According to r2SCAN+D4, monoclinic Lu6Y4Te15 [C2/m] has a bulk modulus B of 35 GPa.

At the DFT (r2SCAN) level, Sr3CaZrO6 [R-3c] shows a bulk modulus B of 98 GPa.

According to DFT (r2SCAN), rhombohedral PdSiO3 [R-3] has a bulk modulus B of 89 GPa.

According to r2SCAN+rVV10, orthorhombic CdBe3Se4 [Pmn21] has a bulk modulus B of 73 GPa.

At the DFT (r2SCAN) level, trigonal ordered Ge0.75Si0.25 [P3m1] shows a bulk modulus B of 78 GPa.

According to DFT (r2SCAN), rhombohedral ErOF has a bulk modulus B of 160 GPa.

According to DFT (r2SCAN), monoclinic CuAlF4 [P21/c] has a bulk modulus B of 27 GPa.

At the DFT (r2SCAN) level, monoclinic ordered Hg0.5Cd1.5Nb2O7 [C2] shows a bulk modulus B of 133 GPa.

According to DFT (r2SCAN), trigonal ScSiTe [P-3m1] has a bulk modulus B of 32 GPa.

At the DFT (r2SCAN) level, orthorhombic ScPt4Al [Cmcm] shows a bulk modulus B of 201 GPa.

At the DFT (r2SCAN) level, hexagonal La6PtGa2 [P-62m] shows a bulk modulus B of 52 GPa.

At the r2SCAN+U level, Ba2CoSbO6 [P-6m2] shows a bulk modulus B of 118 GPa.

At the DFT (r2SCAN) level, monoclinic NiMn7O16 [P2/m] shows a bulk modulus B of 246 GPa.

At the DFT (r2SCAN) level, orthorhombic Rb2SnO3 [Cmcm] shows a bulk modulus B of 51 GPa.

At the r2SCAN+rVV10 level, trigonal Ca2LaN2 [P-3m1] shows a bulk modulus B of 50 GPa.

According to r2SCAN+rVV10, tetragonal PbSc4S3 [I4/mmm] has a bulk modulus B of 91 GPa.